First-principles data

| Formula | Symmetry | Case | Theory | Result |
|---|---|---|---|---|
| Hg2 Sc1 Sn1(001) surface | P4/mmm | - | r2SCAN+rVV10 | surface energy γ 0.88 J/m2 |
| Al1 F1 O2 Sr1 | C222$_{1}$ | - | r²SCAN | crystallographic density D$_{x}$ 3.92 g/cc; cohesion energy 5.89 eV per atom |
| GdBiO3 | P31m | - | r²SCAN | shear modulus 38 GPa; E 103 GPa |
| K2 O1 | Pnma | - | HSE06 | calculated minimum direct band gap 3.66 eV |
| Ge2 Te1 | P3m1 | - | r2SCAN+rVV10 | average volume per atom 25.6 Å³ per atom |
| NiAs-type AlP | P63/mmc | - | r2SCAN+rVV10 | net magnetic moment μ 0.00 μB per atom |
| Mn4AlSnGe | P4/nmm | - | r²SCAN | average volume per atom 15.9 Å³ per atom |
| ScRe2CoB3 | Cmcm | (021) surface | r²SCAN | surface energy γ 2.69 J/m2 |
| Cu1 Ir2 O6 | C2/m | - | r2SCAN+U+rVV10 | shear modulus 57 GPa; E 152 GPa |
| Nb2Te3 | C2/m | - | r2SCAN+rVV10 | net magnetic moment μ 0.00 μB per atom |
| C1 N3 P1 | Cmcm | - | r2SCAN+rVV10 | crystallographic density D$_{x}$ 2.50 g/cc; formation energy with respect to competing phases 270 meV/atom; cohesion energy 5.12 eV per atom |
| Ge1 Ni9 | P4/mmm | double counting: fixed, bands: pbesol, kelvin: 600 | PBEsol+DMFT at 600 K with a fixed double counting | smaller of the magnetic-ion shares of the valence and conduction band edge states in DMFT, taken as 0 when no gap exists or a wide band sets it 0.00 % |